## amorphous In-Ga-Zn oxide (In:Ga:Zn = 2:1:1), O atom (bonded to 1 In, 1 Ga and 1 Zn; 3.05 Å from the defect) at an O vacancy (charge 0; the missing O was bonded to 1 In and 2 Ga; nearest metals Ga at 1.6 Å, Ga at 1.6 Å, In at 2.1 Å, Zn at 3.2 Å and In at 3.2 Å)
r2SCAN results
remark: such values missed their lab check; a learned potential made the glass
¹⁷O QCC (C_Q): 5.75 MHz
asymmetry parameter η of the electric field gradient tensor: 0.54

## underdense amorphous InGaZnO4 of density 5.53 g/cm³, O atom (bonded to 1 Ga and 3 Zn at 1.88 to 2.07 Å), melt-quench model no. 4, without defects
r2SCAN results
remark: such values missed their lab check; a learned potential made the glass
¹⁷O QCC (C_Q): -2.60 MHz
asymmetry parameter η of the electric field gradient tensor: 0.74

## non-crystalline In–Ga–Zn oxide with [In]:[Ga]:[Zn] = 3:1:2, O atom (bonded to 4 In; 3.10 Å from the defect) at an O vacancy holding one H (charge -1; as H on metal; the missing O was bonded to 3 In and 1 Zn; nearest metals In at 1.7 Å, In at 2.1 Å, In at 2.5 Å, In at 2.7 Å and Zn at 3.7 Å)
LAK on r2SCAN geometries results
remark: such values missed their lab check; a learned potential made the glass; it may ionize in a larger cell; metals trap two of the electrons, and in HSE06 such forms are almost never as stable as charge +1
¹⁷O QCC (C_Q): -1.43 MHz

## non-crystalline In–Ga–Zn oxide with [In]:[Ga]:[Zn] = 1:3:2, O atom (bonded to 1 Ga and 3 Zn; 3.45 Å from the defect) at an O vacancy holding one H (charge +1; as H on metal; the missing O was bonded to 1 In, 1 Ga and 2 Zn; nearest metals Ga at 1.8 Å, Zn at 1.9 Å, In at 2.4 Å, Zn at 2.6 Å and Ga at 3.6 Å)
r2SCAN results
remark: such values missed their lab check; a learned potential made the glass
¹⁷O QCC (C_Q): -2.84 MHz
asymmetry parameter η of the electric field gradient tensor: 0.58

## non-crystalline In–Ga–Zn oxide with [In]:[Ga]:[Zn] = 4:2:3, O atom (bonded to 1 In, 1 Ga and 1 Zn; 3.15 Å from the defect) at interstitial H (charge -1; as a hydroxyl; nearest metals Zn at 2.3 Å, Ga at 2.3 Å, Zn at 2.6 Å, Zn at 2.7 Å and In at 2.7 Å)
HSE06 on r2SCAN geometries results
remark: such values missed their lab check; a learned potential made the glass; metals trap two of the electrons, and in HSE06 such forms are almost never as stable as charge +1
¹⁷O QCC (C_Q): 4.73 MHz

## Ga2O3 in the amorphous state, O atom (bonded to 4 Ga; 3.38 Å from the defect) at interstitial H (charge -1; as a hydroxyl; nearest metals Ga at 2.4 Å, Ga at 2.6 Å, Ga at 2.7 Å, Ga at 2.8 Å and Ga at 2.9 Å)
r2SCAN results
remark: such values missed their lab check; a learned potential made the glass; metals trap two of the electrons, and in HSE06 such forms are almost never as stable as charge +1; includes a lasting rearrangement of the glass; the sign means little, as η is near 1
¹⁷O QCC (C_Q): 1.12 MHz
asymmetry parameter η of the electric field gradient tensor: 0.99

## non-crystalline In–Ga–Zn oxide with [In]:[Ga]:[Zn] = 1:3:6, O atom (bonded to 1 Ga and 3 Zn at 1.92 to 2.04 Å), melt-quench model no. 1, without defects
r2SCAN with semicore states results
remark: such values missed their lab check; a learned potential made the glass
¹⁷O QCC (C_Q): -2.56 MHz

## amorphous In-Zn oxide (In:Zn = 1:3), O atom (bonded to 4 Zn; 3.18 Å from the defect) at an O vacancy holding one H (charge -1; as H on metal; the missing O was bonded to 1 In and 3 Zn; nearest metals Zn at 1.5 Å, Zn at 1.7 Å, Zn at 1.8 Å, Zn at 2.6 Å and Zn at 2.9 Å)
HSE06 on r2SCAN geometries results
remark: such values missed their lab check; a learned potential made the glass; metals trap two of the electrons, and in HSE06 such forms are almost never as stable as charge +1
¹⁷O QCC (C_Q): 2.07 MHz

## non-crystalline In–Ga–Zn oxide with [In]:[Ga]:[Zn] = 2:1:2, O atom (bonded to 2 In, 1 Ga and 1 Zn at 1.86 to 2.35 Å), melt-quench model no. 4, without defects
HSE06 on r2SCAN geometries results
remark: such values missed their lab check; a learned potential made the glass
¹⁷O QCC (C_Q): -1.84 MHz

## amorphous In-Zn oxide (In:Zn = 1:1), O atom (bonded to 2 In and 2 Zn at 2.02 to 2.20 Å) (the higher in coupling of 2 such), defect-free, quenched sample 1
r2SCAN with semicore states results
remark: such values missed their lab check; a learned potential made the glass
¹⁷O QCC (C_Q): -2.23 MHz

## non-crystalline Ga-Zn oxide of metal composition Ga:Zn = 1:1, O atom (bonded to 3 Ga; 2.94 Å from the defect) at an O vacancy (charge 0; the missing O was bonded to 2 Ga and 1 Zn; nearest metals Ga at 1.4 Å, Zn at 1.8 Å, Ga at 2.1 Å, Ga at 3.3 Å and Zn at 3.3 Å)
r2SCAN results
remark: such values missed their lab check; a learned potential made the glass
¹⁷O QCC (C_Q): 5.85 MHz
asymmetry parameter η of the electric field gradient tensor: 0.62